## CoLa2SrO6 (space group P2/m)
r2SCAN+U results
largest atomic moment: 2.19 μB
magnetisation: 0.00 T
lead of parallel spins over the best other order: -2 meV per magnetic atom

## VMn2SbTe2 (space group Cmcm)
r2SCAN+rVV10 results
volume: 23 Å³/atom

## Ca5GeP2 (space group C2)
DFT (r2SCAN) results
volume: 27 Å³/atom

## IrRu2O5 (space group Pmn2_1)
DFT (r2SCAN) results
volume: 11 Å³/atom

## MnSO4F (space group C2/c)
r2SCAN+U results
volume: 12 Å³/atom

## TiFeLaSrBN3 (space group P4/nmm)
DFT (PBEsol) results
remark: the magnetic order is undecided
largest atomic moment: 1.33 μB
magnetisation: 0.12 T
size of the spin polarisation at Fermi level: 28 %
lead of parallel spins over the best other order: 0.0 meV per magnetic atom

## Al2FeMg (space group Cmcm)
DFT (r2SCAN) results
energy of formation: 0.0 eV/atom

## MoNb2Ba2KO9 (space group Cmcm)
DFT (r2SCAN) results
net moment: 0.0 μB/atom

## BaGe2NbN5 (space group P2_12_12_1)
DFT (r2SCAN) results
volume: 16 Å³/atom

## PdNiF4 (space group P-42_1m)
r2SCAN+U results
calculated least direct gap: 2.07 eV

## SnPdFe2 (space group P3m1)
DFT (r2SCAN) results
density: 8.78 g/cm³
energy above competing phases: 51 meV/atom
cohesive energy: 4.37 eV/atom
states at Fermi level: 0.50 per eV per atom

## Pt5Ta3Sb5 (space group C2)
DFT (r2SCAN) results
net moment: 0.0 μB/atom

## SnZrMgO4 (space group P2_1/c)
r2SCAN+rVV10 results
density: 5.26 g/cm³

## ZrAl2S5 (space group I-4)
r2SCAN+rVV10 results
density: 3.12 g/cm³
energy above competing phases: 54 meV/atom
cohesive energy: 5.01 eV/atom

## GaCu2Ba3 (space group C2/m)
DFT (r2SCAN) results
density: 4.47 g/cm³
energy above competing phases: 10 meV/atom
cohesive energy: 2.97 eV/atom
states at Fermi level: 0.67 per eV per atom

## PdMn2 (space group I4/mmm)
DFT (r2SCAN) results
energy of formation: -0.3 eV/atom